DFT results

DFT-HSE06 predicts that PbFCl-type calcium hydride bromide ((001) biaxial strain, ε = +2%) has a calculated lowest direct band-gap energy E_dir of 4.881 eV.

DFT-r2SCAN gives MgCdC12 (P6/mmm) (remark: doubtful) a density of states within about 0.4 eV of the Fermi energy of 0.133 states/eV per atom.

vdW-DF-cx gives ordered CdI1.5Cl0.5 (R-3m) ((0001) biaxial strain, ε = +1.6%) a calculated lowest direct band-gap energy E_dir of 1.915 eV.

DFT-PBEsol gives strontium hexaboride (Pm-3m) (-1.6% uniaxial strain parallel to [110]) a theoretical density of 3.505 g/cm^3, an average nearest-neighbour interatomic distance of 1.878 Å, a shortest center-to-vertex distance in the B coordination polyhedron of 1.684 Å, a maximum distance from B to its first-shell neighbors of 1.757 Å and a mean transverse normal strain of 0.431 %. In experiments on unstrained SrB6 (Pm-3m), the density is 3.39 g/cm³.